Computed values

Within DFT-LDA, cubic Bi$_2$Ru$_2$O$_7$ (#227) (under biaxial strain of -0.5% in the (001) plane) is found to have a density of 9.274 g/cm^3, a nearest-neighbor distance averaged over all atoms of 2.028 Å, a smallest first-neighbour distance of bismuth of 2.200 Å and a distance from Bi to its farthest first-shell neighbor of 2.200 Å.